Calculated properties

Calculations on an unsupported 6-cation-layer HfO2 (101) slab cleaved from the tetragonal P42/nmc phase (indexed on a 3.6 × 3.6 × 5.2 Å cell, with 2 H2O taken up on each face, doped with 1 Al for Hf and 1 interstitial H per 45 Å² cell, dopants in the second cation layer at the face with the lower vacuum level before doping) with one-shot HSE06 on r²SCAN+rVV10 orbitals and geometries (remark: the same calculation in r2SCAN+rVV10 missed its lab check; the doped film is only metastable; the doped film is only metastable with the dopants in the middle) yield an energy of segregation from the centre of the film (negative if exothermic) of -0.391 eV per Al.
With one-shot HSE06 on r²SCAN+rVV10 orbitals and geometries, we obtain for an unsupported 6-cation-layer slab model of the rutile (P42/mnm) GeO2 (110) surface (p(2×1), clean surfaces, 2 substitutional Al at Ge sites with 1 O vacancy per 36 Å² cell, dopants in the surface cation layer) (remark: the same calculation in r2SCAN+rVV10 missed its lab check) an energy of segregation from the centre of the film (negative if exothermic) of -0.459 eV per Al.
With r²SCAN on r²SCAN+rVV10 geometries, we obtain for a substrate-free ZrO2 film 6 cation layers thick, cut parallel to the (-111) plane of the monoclinic P21/c crystal (bare 2×1 supercell of 89 Å² with 2 Al substituting for Zr and 1 O vacancy, dopants in cation layer 2 from the surface) (remark: the same calculation in r2SCAN+rVV10 missed its lab check) an energy of segregation from the centre of the film (negative if exothermic) of -0.171 eV per Al.